Calculated properties

Calculations on Pm3Pd20P6 (Fm-3m) with isotropic Eliashberg theory in r²SCAN yield an isotropic Eliashberg Tc (r2SCAN) of 1.3 K.
Calculations on TbDyTe2 (R-3m, rhombohedral) with r²SCAN yield a crystal density of 8.22 g/cm^3, an energy relative to competing phases of 37 meV atom⁻¹ and an electronic DOS g(EF) of 0.54 per eV per atom.